[r²SCAN] (010)-oriented Cu4ZnAl surface (C2/m, monoclinic), t_film = 5.2 Å: work function Φ = 4.35 eV
[LDA (VWN)] HfZrTi2As2 (Cmcm, orthorhombic) (remark: doubtful: it includes the strain energy of another functional's geometry): excess enthalpy over a mechanical mixture of I4/mmm ZrTiAs and I4/mmm HfTiAs = 0.824 meV per atom
[GGA-PBEsol] NbMo2Pt (Ama2, orthorhombic): compression modulus = 262 GPa
[PET-OMat-S (machine-learned potential)] (010)-oriented Nb2WRuO8 surface (Cmmm, orthorhombic), t_film = 6.9 Å: surface formation energy = 0.81 J/m^2
[PBEsol+U] (11-20)-oriented CaPuO4 surface (R-3m, rhombohedral), t_film = 3.8 Å (remark: doubtful: it includes the strain energy of another functional's geometry): surface formation energy = 0.72 J/m^2
[GW (G0W0@r2SCAN)] α-B (R-3m), Mn substituting for B (6-fold site), 1 in 48: theoretical max. energy gap near E_F = 0.571 eV, theoretical E_gap (HOMO-LUMO) = 0.571 eV [measured: undoped B (phase not stated): band gap 1.55 eV (298 K)]
[GGA-PBEsol] RuIr4Co3 (P4/mmm, tetragonal): density of electronic states g(E) within roughly 0.2 eV on either side of the Fermi level = 1.180 states/eV per atom, spin polarization near the Fermi level = -4.20 %, arithmetic mean of the Voigt and Reuss shear moduli = 200.4 GPa, E_VRH = 496.9 GPa, C11 = 616.8 GPa, C12 = 123.8 GPa
[GGA-PBEsol] Fe2Al (P-3m1, trigonal): lowest zone-center optical phonon frequency (negative if imaginary) = 196.3 cm⁻¹
[r2SCAN+rVV10] (010)-oriented Ni3AgSn3 surface (Cm, monoclinic), t_film = 6.1 Å: work function Φ = 4.52 eV
[LDA] SrSiAs2, (110) film, slab thickness of about 10 Å, indexed in the ordered cell, As atoms nearest the surface replaced with Bi: electron affinity = 3.72 eV
[SCAN+rVV10] WMoS3Se (P-3m1, trigonal), I incorporated on the Se sublattice, 1-in-6 replacement (remark: doubtful: the moment doesn't fit the electron count, so bands are partly filled on this k-mesh): theoretical E_gap (HOMO-LUMO) = 0.000 eV
[HSE06] Si7CGe6 (R3, rhombohedral), neutral F at an interstitial site, 28-atom supercell, referenced to the pure elements (remark: doubtful: it includes the strain energy of another functional's geometry): E_f = -1.45 eV